Simulation summary

Compound	Space group	System	Functional	Remark	Result	experiment
SSeSn	R3m	Br substituting for Se (Br_Se) (site 2 of 2), 1-in-8 replacement	DFT (r2SCAN)	-	a 7.586 Å; c lattice constant 18.55 Å; ⟨d_NN⟩ (dopant site, 3-fold coordination) 2.925 Å; relative change in volume per atom 0.681 %	-
Fe4Co2SnSi	P-4m2	Cu substituting for Fe (13-fold site), 1 in 16	DFT (r2SCAN)	-	a 4.055 Å; c lattice constant 5.904 Å; ⟨d_NN⟩ (dopant site, 13-fold coordination) 2.647 Å; relative change in volume per atom 0.369 %	-
Co4NiPd	P-6m2	-	DFT (r2SCAN)	-	transverse acoustic velocity v_T in polycrystalline form 3.214 km s⁻¹; θ_D from elastic constants 473.1 K	-
Cs2O3Zr	Cmcm	neutral Cs monovacancy (V_Cs), 36 atoms per supercell	DFT (r2SCAN)	-	calculated widest DOS gap near the Fermi level E_F 4.617 eV; calculated E_LUMO − E_HOMO 0.000 eV	-
Ca2Ge2NiRh	P-4m2	neutral Ni monovacancy (V_Ni), 24-atom supercell, elemental reference states	MACE-MPA-0 (machine-learned potential)	-	formation enthalpy 1.13 eV	-
MAX-phase CGaMo2	-	Nb substituting for Mo (Nb_Mo), 1-in-16 replacement	hybrid DFT (HSE06)	-	substitution energy -1.10 eV	-
PTa	I4_1md	Nb substituting for Ta (Nb_Ta), with 5.56% niobium	DFT (r2SCAN)	-	a 3.320 Å; c lattice constant 11.45 Å; ⟨d_NN⟩ (dopant site, 6-fold coordination) 2.535 Å; relative change in volume per atom 0.138 %	-
2H-LiNbS2	-	-	PBEsol+DMFT	-	largest long-lived d-shell local moment in the paramagnetic state 0.019 Bohr magnetons; max. instantaneous d moment 1.651 Bohr magnetons	-
K2PdS2(100) slab	Immm	10.8 Å thin film	r2SCAN+D3(BJ)	-	VBM depth below vacuum 2.88 eV	-
Ru2VZn	Fm-3m	neutral Zn monovacancy (v_Zn), 32-atom supercell, elemental reference states	DFT (r2SCAN)	-	formation enthalpy 2.75 eV	-
Ti4ZnInO2	P-6m2	neutral Ti-on-In antisite, 32-atom cell	DFT (LDA)	-	density of states within about 0.4 eV of the Fermi energy 0.643 states/eV per atom	-
MgCd2ZnTe4	Pmm2	Na substituting for Mg, 1 in 4	DFT (PBEsol)	-	substitution energy 1.23 eV	-
Ag3PSe4	P-43n	Sn substituting for P, 1 in 4	LAK	doubtful: it includes the strain energy of another functional's geometry	substitution energy -0.11 eV	-
CoPdV2(110) slab	P4/mmm	5.5 Å thin film	HSE12s	-	density of states within about 0.2 eV of the Fermi energy 0.606 states/eV per atom	-
Na2InGaSe4	I-4	(100) surface, 6.7 Å film	DFT (PBEsol)	-	EA 4.22 eV	-
AlFe8Ti3	P3m1	neutral Fe monovacancy (V_Fe) (site 1 of 4), 36-atom supercell, elemental reference states	DFT (r2SCAN)	doubtful	formation enthalpy 2.07 eV	-
GeS2	Pc	Sn substituting for Ge (site 1 of 6), 1 in 12	DD-RSH-CAM	-	calculated widest DOS gap near the Fermi level E_F 4.242 eV; calculated E_LUMO − E_HOMO 4.242 eV	undoped GeS2 (amorphous): optical gap = 3.07 eV
ordered Cd0.75Zn0.25S0.75Se0.25	Pmm2	-	GLLB-SC	-	average electron effective mass 0.15 mₑ	-
L12 CrPt3	Pm-3m	Ag substituting for Cr, 1 in 8	DFT (PBEsol)	doubtful	substitution energy 0.93 eV	-
Pt3Te8	R-3	(0001) surface, 3.6 Å film	hybrid DFT (HSE06)	-	VBM depth below vacuum 4.11 eV	-
Nb2ReSe8W	Pmm2	neutral Re antisite on the Nb site (Re_Nb) (site 2 of 2), 24-atom supercell, elemental reference states	hybrid DFT (HSE06)	doubtful: it includes the strain energy of another functional's geometry	formation enthalpy 1.00 eV	-
ilmenite-type GeO3Zn	R-3	-	DFT (r2SCAN)	-	cell volume per atom 9.9 A^3/atom	-
AlIn3N7Sc3	R3m	neutral Al antisite on the Sc site (Al_Sc) (site 3 of 3), 42-atom supercell, elemental reference states	DFT (r2SCAN)	-	formation enthalpy 2.12 eV	-
In6MgSn2	P-3m1	-	DFT (PBEsol)	doubtful	density of states within about 0.2 eV of the Fermi energy 0.407 states/eV per atom	-
ordered Si0.5Ge0.5O2	Cmmm	Sb substituting for Si (Sb_Si), 1-in-4 replacement	WC	doubtful: it includes the strain energy of another functional's geometry	substitution energy 6.74 eV	-
Nb2Si2V	P4/mbm	neutral Si monovacancy (v_Si), 30 atoms per supercell	DFT (r2SCAN)	-	average outward movement of the atoms coordinating the defect site -0.032 Å; displacement d_max of the most displaced host atom 0.158 Å	-
CoNiSb2Zr2(110) slab	I-42d	4.3 Å thin film	DFT (r2SCAN)	-	E_surf 1.54 J/m2	-
Hf3NiSi3	C2/m	Zn substituting for Ni (Zn_Ni), 1-in-6 replacement	r2SCAN+rVV10	doubtful: it includes the strain energy of another functional's geometry	substitution energy 1.44 eV	-
Co2Ga2Sr(100) slab	I4/mmm	8.3 Å thin film	DFT (r2SCAN)	-	E_surf 1.06 J/m2	-
AuLa2P4Pd3	P-4m2	-	vdW-DF2	-	density of states within about 0.4 eV of the Fermi energy 0.359 states/eV per atom	-
MnBiSe2I	C2/m	Si substituting for Bi, 25% Si	TASK	not the ground state; doubtful: the run may have ended in a false, metastable or unconverged electronic or spin state	net spin magnetic moment per cell 21 Bohr magnetons	-
BiHf9Si5	C2/m	dopants far apart	DFT (r2SCAN)	-	density of states within about 0.4 eV of the Fermi energy 0.562 states/eV per atom; defect–defect interaction energy (negative if attractive) -0.119 eV	-